Calculated properties

## silicon-I, H in an interstitial position next to C on a lattice site, charge -1
DFT-r2SCAN results
remark: such values missed their lab check; one k-point can split like atoms by about 0.3 eV; the frozen core may make Si's shifts 10 to 20% too large
initial-state Si 2p binding-energy shift from the perfect crystal (mean over 2 atoms 6.0 Å from the defect's centre): -0.35 eV

## beta-Si3N4 (P63/m), O on N's site next to Si on N's site, charge 0, on the N site with 3 Si at 1.73 to 1.74 Å
DFT-r2SCAN results
remark: such values missed their lab check; the frozen core may make Si's shifts 10 to 20% too large
initial-state Si 2p binding-energy shift from the perfect crystal (one atom 1.0 Å from the defect's centre): -3.69 eV
initial-state Si 2p binding-energy shift from the perfect crystal (one atom 1.3 Å from the defect's centre): -0.23 eV
initial-state Si 2p binding-energy shift from the perfect crystal (one atom 2.2 Å from the defect's centre): -0.93 eV
initial-state Si 2p binding-energy shift from the perfect crystal (one atom 2.3 Å from the defect's centre): 0.90 eV
initial-state Si 2p binding-energy shift from the perfect crystal (one atom 2.8 Å from the defect's centre): -0.65 eV
initial-state Si 2p binding-energy shift from the perfect crystal (one atom 3.4 Å from the defect's centre): 0.51 eV

## low quartz (silica), substitutional Sn on the Si site next to substitutional Mg on the Si site, charge -2
DFT-r2SCAN results
remark: such values missed their lab check
initial-state Si 2p binding-energy shift from the perfect crystal (one atom 4.7 Å from the defect's centre): -1.46 eV
initial-state O 1s binding-energy shift from the perfect crystal (one atom 4.9 Å from the defect's centre): -1.31 eV